DFT results

We ran rev-vdW-DF2 on a bilayer of GaSe-type GaInSe2 (Se-In-Ga-Se from the bottom) on GaSe-type GaInSe2 (Se-Ga-In-Se from the bottom) in AbbA CbbC stacking (registry given bottom first, anions in caps) (remark: not checked against measurements; sensitive to the choice of valence shells) and found that its energy vs. the AbbA BaaB stacking is -1.70 meV per unit cell and its vertical separation between the closest atomic planes of neighboring layers is 3.050 Å.